| Crystal | Symmetry | System | Theory | Remark | Result | experiment |
|---|---|---|---|---|---|---|
| Au(0001) | R-3m, #166 | slab thickness = 21.4 Å | PBEsol | - | work function φ 5.31 eV | Au (Fm-3m): work function 5.1 eV (photoelectric) |
| Pt<sub>2</sub>Ni<sub>2</sub>Cu<sub>5</sub>Al | C2, #5 | - | HSE06 | - | density of electronic states g(E) within roughly 0.4 eV on either side of the Fermi level 0.337 states/eV per atom | - |
| BaMg2AgGa | I4mm | neutral Ga-on-Ag antisite, 25-atom cell | WC | - | density of electronic states g(E) within roughly 0.4 eV on either side of the Fermi level 0.625 states/eV per atom | - |
| KNaTaNbO6 | Pmmm | - | HSE06 | - | average nearest-neighbor distance around Ta (CN = 6) 1.982 Å | - |
| Pu<sub>2</sub>TaRh<sub>9</sub>(0001) | P-3m1, #164 | slab thickness = 20.4 Å | r²SCAN+D3(BJ)-ATM | - | density of electronic states g(E) within roughly 0.2 eV on either side of the Fermi level 1.813 states/eV per atom | - |
| B<sub>3</sub>NPAs(010) | Cm, #8 | slab thickness = 5.9 Å | r²SCAN+D4 | - | calculated bandgap energy 1.67 eV | - |
| cubic spinel ZnGa<sub>2</sub>O<sub>4</sub> | - | sodium at the zinc position, 1 of 8 replaced | optB86b-vdW | doubtful: the moment doesn't fit the electron count, so bands are partly filled on this k-mesh | total spin moment per cell 0.742 Bohr magnetons; highest spin magnetic moment among all atomic sites 0.051 Bohr magnetons | - |
| Ni<sub>5</sub>Co<sub>6</sub> | C2/m, #12 | - | r2SCAN | - | net magnetization 1.31 μB/atom | - |
| MgZn<sub>2</sub>S<sub>3</sub> | Imm2, #44 | - | HSE06 | - | calculated direct band gap 3.653 eV | - |
| CuGeSiP3 | Cm | (010) surface, 3.7 Å film | LDA | - | calculated direct band gap 1.047 eV | - |
| ordered Cd<sub>0.4</sub>Zn<sub>0.6</sub>Se(100) | I-4m2, #119 | slab thickness = 8.2 Å | PBEsol | - | calculated bandgap energy 1.52 eV | - |
| V<sub>4</sub>O<sub>2</sub>H<sub>7</sub>F | P1, #1 | - | r2SCAN | - | ΔE<sub>f</sub> -0.82 eV per atom | - |